DFT results

At the transition-state theory on optB88-vdW//r2SCAN+rVV10 level, tricarbonyl(2,3-dimethylbutadiene)ruthenium adsorbed on a full inhibitor layer of acetic acid (bound by AcOH + OH* → C2H3O2* + H2O; 0.7 per nm²) on methylated a-SiO₂ slab modeling SiOCH, bearing 2.8 Si-CH₃ groups and 1.4 OH groups per nm² (1.45 nm² periodic slab model) (remark: not checked against measurements; one patch of a glass that a learned potential made; the slab may have a lower form; with estimated vibrations) shows a log10 of the rate coefficient for molecular desorption in s⁻¹ at 150 °C of 9.8, a log10 of the rate coefficient for molecular desorption in s⁻¹ at 250 °C of 11.5 and a log10 of the rate coefficient for molecular desorption in s⁻¹ at 350 °C of 12.6. According to r2SCAN+rVV10, a 2-atom Pd cluster on the bare AlN(10-10) surface (lowest-energy structure lying parallel to the surface) has a closest Pd···Pd contact within the cluster of 2.79 Å, a shortest bond length to surface N of 2.10 Å, a qB(cluster) of -0.52 e, a ms of the cluster (Hirshfeld, net) of 0.0 μ_B and a cluster adhesion energy referenced to the unrelaxed gas-phase cluster in its supported shape (positive means bound) of 5.26 eV. According to ωB97M-V//ωB97X-D3(BJ), gaseous Ru(OMe)3⁺ (triplet, cation of: trimethoxoruthenium) (remark: the singlet is spin-contaminated, so the true gap may differ much) has a ΔE_elec(singlet − triplet) of 0.23 eV. At the DD-RSH-CAM level, Taᵢ in sinoite (Si₂ON₂) (remark: a lower state may be missing; a charge may not be stable; the carriers may be the host's own; this method missed its lab check) shows a lowest stable defect charge state of -5 e. According to PBE0-D3(BJ)/SMD//B3LYP-D4 with no outer waters, the aqueous conversion of [Ti(H3SiO4)(OH)3(H2O)2] (distorted octahedral, singlet, ligand bound by 1 O, protonated at O ×3) to [Ti(H3SiO4)(OH)3(H2O)] (trigonal bipyramidal, singlet, ligand bound by 1 O, protonated at O ×3) (balanced by liquid water; ligand, in any protonation state: silicate) (remark: not checked against measurements) has a ΔG°(25 °C) of -10.6 kJ/mol. According to PBE0-D3(BJ), gaseous MgCl(NMe2) has a R(Mg-Cl), central atom-ligand of 2.183 Å, a R(Mg-N), central atom-ligand of 1.882 Å, an IAO atomic charge at the Mg center of 1.61 e and a Q_Bader of the central Mg of 1.69 e. According to ωB97M-V//ωB97X-D3(BJ), the gas-phase dissociative ionization e⁻ + SnHEt3 → SnHEt2⁺ + C2H5 + 2 e⁻ (remark: not checked against measurements) has a thermochemical threshold at 0 K of 9.24 eV. According to r2SCAN, an In atom (bonded to 6 O at 2.11 to 2.34 Å) in amorphous In-Zn oxide (In:Zn = 1:1) (defect-free, quenched sample 4) (remark: such values missed their lab check, which had only other elements; a learned potential made the glass) has a ¹¹⁵In quadrupolar coupling constant C_Q of -112 MHz and an electric-field-gradient (EFG) asymmetry η of 0.65. According to rev-vdW-DF2, CH₃CH₂CH₂(ads) → CH₃CHCH₂(ads) + H(ads) on Si-terminated CoSi₂(111) (remark: not checked against measurements) has a reaction energy for separately adsorbed reactants and products of 0.52 eV. According to r2SCAN+rVV10, the reaction Ru(EtCp)(NC4H4) → Ru(EtCp)* + NC4H4* (Ru(EtCp)(NC4H4) = (ethylcyclopentadienyl)(pyrrolyl)ruthenium) at a full inhibitor layer of aniline (bound by aniline → C6H6N* + ½ H2; 1.9 per nm²), less one molecule per cell, on bare ruthenium(0001) (1.57 nm² periodic slab model) has a TS bond length of the reacting Ru–N pair of 2.82 Å, a minimum reacting Ru-C separation at the transition state among 5 of 2.35 Å, a d(Ru–C)_TS, longest of 5 reacting pairs of 5.11 Å and a Ru–Ru distance at the reaction center in the transition-state structure of 2.50 Å. At the r2SCAN level, Zn(Ni) in NiSi (Pnma, no. 62) (remark: not checked against measurements) shows a solution energy of Zn relative to bulk Zn and bulk Ni of 2.28 eV. According to r2SCAN ΔSCF on r2SCAN+rVV10 geometries, an O atom (in CO; bonded to C) of the adsorbed product of the step Ru(dmbd)(CO)3 → Ru(dmbd)(CO)2* + CO* (dmbd = 2,3-dimethylbutadiene) on clean (111) surface of platinum (at a coverage of 0.94/nm²) (remark: its lab check passed, but had no case like this; the program warned about the relaxation's electronic state; the product may have lower forms) has an O 1s core-level binding energy (CLBE, Fermi-level reference, aligned to one measured peak) of 530.39 eV. According to r2SCAN, Hᵢ diffusion in diamond (C) (path: the lowest for long-range travel, charge -1) (remark: this method missed its lab check) has a lowest principal value of the migration dipole tensor, P_saddle − ⟨P_ground⟩ with the ground state averaged over its orientations (positive when it dilates the lattice) of -16.6 eV, a middle principal value of the elastic dipole difference between the transition state and the orientational average of the ground state, positive for expansion of -6.3 eV and a largest eigenvalue of ΔPij = Pij(saddle) − ⟨Pij(ground state)⟩ averaged over orientations (positive for lattice expansion) of 19.2 eV. According to PBEsol, MgO in the rock-salt structure ((111) film at 0% biaxial strain, space group Fm-3m, pseudocubic axes a ≤ b ≤ c) (remark: the same calculation in r2SCAN+rVV10 missed its lab check; r2SCAN+rVV10 missed a lab check of how strain shifts anatase's soft mode) has a soft-mode frequency along the a axis of 391 cm⁻¹, a soft-mode frequency along the b axis of 391 cm⁻¹, a c-axis soft-mode frequency of 391 cm⁻¹, a soft-mode fraction of the ionic dielectric constant along a of 0.67, a fraction of the b-axis ionic permittivity due to the soft mode of 0.67 and a soft-mode share of the c-axis lattice permittivity of 0.67. At the HSE06 on r2SCAN+rVV10 geometries level, gadolinium- and scandium-doped Pca2_1 ZrO₂ with the two dopants on 3.12% and 3.12% of the cation sites respectively and 1.56% of the O sites vacant for charge compensation (fully relaxed, single Zr₃₀GdScO₆₃ SQS) (remark: not checked against measurements; 4f levels left out) shows a calculated bandgap energy (counting any defect levels) of 4.94 eV. According to B2GP-PLYP-D3(BJ)//ωB97X-D3(BJ), the gas-phase dissociation AlMe3(PH3) → AlMe2(PH3) + CH3 (remark: not checked against measurements) has a dissociation energy at 0 K of 3.49 eV. At the PBE0-D3(BJ) level, the gas-phase reaction Ga(SiCl3)Cl2 → GaCl2 + SiCl3 (remark: not checked against measurements) shows a ΔH_diss(298 K) of the bond of 265.7 kJ/mol and a reaction entropy at 298 K and 1 bar of 169 J/(mol K). At the r2SCAN level, the (Ti(Si)–C(N)) defect complex in beta-Si₃N₄ (charge -1, on the N site with 3 Si at 1.73 to 1.74 Å, atom: Ti with 1 C at 1.86 Å and 3 N at 1.91 Å, part of the defect) shows a ground-state q_Bader(Ti) of 1.91 e. According to HSE06 on r2SCAN+rVV10 geometries, the 180° domain wall on the (21-30) plane in wurtzite GaN (at +1% biaxial strain transverse to the polar axis, IDB* domain wall, kink-to-kink distance 2½ cells, step carried by the kinks already present) (remark: not checked against measurements; small changes of the gap are unreliable) has a calculated bandgap energy (of a single domain, on the supercell's k-mesh) of 3.10 eV, a calculated bandgap energy (with the walls, on the supercell's k-mesh) of 3.08 eV, a valence band maximum relative to that of a single domain of 0.05 eV and a CBM relative to the single-domain CBM of 0.02 eV. According to CCSD(T)//ωB97X-D3(BJ), the gas-phase electron-impact dissociative ionization e + BF₂Br → BFBr⁺ + F + 2e (remark: not checked against measurements) has a thermochemical threshold at 0 K of 14.86 eV. According to optB88-vdW//rev-vdW-DF2, the decomposition of chemisorbed or physisorbed CH₃CCHCCH to surface-bound CH₂CCHCCH and H on Al/Co-terminated CoAl(110) (remark: not checked against measurements) has a reaction energy for separately adsorbed reactants and products of -0.22 eV. According to harmonic transition-state theory on rev-vdW-DF2, CH₂NH₂(ads) → CHNH₂(ads) + H(ads) on Si-terminated NbSi₂(10-12) (remark: this method missed its lab check on barriers; the surface itself rearranges) has a log10 of the forward rate coefficient in s⁻¹ at 200 °C of 2.8, a log10 of the forward rate coefficient in s⁻¹ at 300 °C of 4.6, a log10 of the forward rate coefficient in s⁻¹ at 400 °C of 5.9 and a log10(k_rev/s⁻¹) at 300 °C, per site at unit coverages of 5.5. At the r2SCAN level, an O atom (neighbours Ga at 1.85 Å (which has 5 O), In at 2.09 Å (6 O), In at 2.11 Å (5 O); 2.78 Å from the defect) at an O vacancy holding two H (charge 0; as two H on metals; the missing O was bonded to 2 In and 2 Zn; nearest metals Zn at 1.8 Å, Zn at 2.0 Å, In at 2.2 Å, Ga at 3.4 Å and Ga at 3.5 Å) in a-InGaZnO₄ obtained at a quenching rate of 270 K ps⁻¹ (remark: such values missed their lab check; a learned potential made the glass; includes a lasting rearrangement of the glass) shows a ¹⁷O quadrupolar coupling constant C_Q of 5.94 MHz and an electric-field-gradient (EFG) asymmetry η of 0.22. At the TASK on r2SCAN geometries level, ZnO (P63mc) at a doping level of 2.6×10²¹ cm⁻³ (6.25% substitution of O by F) (without spin-orbit coupling, periodic arrangement of neutral dopant atoms, undoped bulk r2SCAN cell dimensions) (remark: not checked against measurements) shows a ratio of doped to pristine band group velocity at the Fermi level, with supercell folding corrected for of 0.99, a retained spectral weight (unfolded band, Fermi surface) of 96 %, a F contribution to the band at the Fermi level of 2.4 % and a contribution of the replaced host atom to the band at the Fermi surface before doping of 3.6 %.